Calculated properties

Within r2SCAN+rVV10, CaCl2-type CaBr<sub>2</sub> [Pnnm, #58] (at a temperature of 300 K) is found to have a lattice thermal conductivity (a) of 1.4 W/(m K), a lattice thermal conductivity (b) of 1.6 W/(m K) and a lattice thermal conductivity (c) of 1.7 W/(m K).

GaMnSe<sub>3</sub> [Cmc2<sub>1</sub>, #36] (at a temperature of 300 K) was studied in r2SCAN+rVV10 (remark: metallic, and in good metals electrons carry most of the heat; the lattice part leaves out scattering by electrons, so may be too high), where its lattice thermal conductivity equals 3.8 W/(m K), its isotopically pure lattice thermal conductivity equals 3.8 W/(m K), its lattice thermal conductivity in 100 nm grains equals 2.7 W/(m K), its lattice thermal diffusivity equals 2.2 mm²/s, its isochoric heat capacity equals 1.72 MJ/(m³ K) and its heat capacity weighted anharmonic linewidth percent of frequency equals 1.5.

alpha-Hg<sub>3</sub>S<sub>2</sub>Cl<sub>2</sub> (at a temperature of 300 K) was studied in r2SCAN+rVV10, where its lattice thermal conductivity equals 0.84 W/(m K), its isotopically pure lattice thermal conductivity equals 0.84 W/(m K), its lattice thermal conductivity in 100 nm grains equals 0.63 W/(m K), its lattice thermal diffusivity equals 0.55 mm²/s, its isochoric heat capacity equals 1.53 MJ/(m³ K) and its heat capacity weighted anharmonic linewidth percent of frequency equals 4.4.

Within r2SCAN+rVV10, MnBaSiSe<sub>4</sub> [P2<sub>1</sub>/m, #11] (at a temperature of 300 K) is found to have a lattice thermal conductivity (a) of 0.72 W/(m K), a lattice thermal conductivity (b) of 1.1 W/(m K) and a lattice thermal conductivity (c) of 0.69 W/(m K).

CuAgBa<sub>4</sub>O<sub>6</sub> [Cmcm, #63] (at a temperature of 600 K) was studied in r2SCAN, where its lattice thermal conductivity equals 1.8 W/(m K), its isotopically pure lattice thermal conductivity equals 1.8 W/(m K), its lattice thermal conductivity in 100 nm grains equals 1.5 W/(m K), its lattice thermal diffusivity equals 0.80 mm²/s, its isochoric heat capacity equals 2.26 MJ/(m³ K) and its heat capacity weighted anharmonic linewidth percent of frequency equals 6.0.

InIr<sub>2</sub>Nb<sub>2</sub>Sb [I-42d, #122] (at a temperature of 600 K) was studied in r2SCAN, where its lattice thermal conductivity equals 7.4 W/(m K), its isotopically pure lattice thermal conductivity equals 7.4 W/(m K), its lattice thermal conductivity in 100 nm grains equals 4.9 W/(m K), its lattice thermal diffusivity equals 3.6 mm²/s, its isochoric heat capacity equals 2.05 MJ/(m³ K) and its heat capacity weighted anharmonic linewidth percent of frequency equals 0.89.

BaBiO<sub>5</sub>As [P-1, #2] (at a temperature of 300 K) was studied in r2SCAN, where its lattice thermal conductivity (a) equals 2.3 W/(m K), its lattice thermal conductivity (b) equals 2.8 W/(m K) and its lattice thermal conductivity (c) equals 1.9 W/(m K).

Within r2SCAN, GaPtNb [F-43m, #216] (at a temperature of 600 K) is found to have a lattice thermal conductivity of 12 W/(m K), an isotopically pure lattice thermal conductivity of 13 W/(m K), a lattice thermal conductivity in 100 nm grains of 7.8 W/(m K), a lattice thermal diffusivity of 5.6 mm²/s, an isochoric heat capacity of 2.23 MJ/(m³ K) and a heat capacity weighted anharmonic linewidth percent of frequency of 0.66.